DFT results

DFT (r2SCAN) predicts that HoLa2O4Cl (space group P4/mmm) has an energy of formation of -3.6 eV/atom.
SevenNet-l3i5 (machine-learned potential) predicts that Sr3BiO6 (space group R-3, rhombohedral) has an energy of formation of -2.0 eV/atom.